Computed values

La2W2C3 (C2/m) was studied in SCAN, where its calculated band gap equals 0.00 eV. Within vdW-DF-cx, LiFeI4 (P2/m) (spins alternating (001) planes) (remark: doubtful: a label or description may not fit the structure that was computed) is found to have a calculated band gap of 0.00 eV.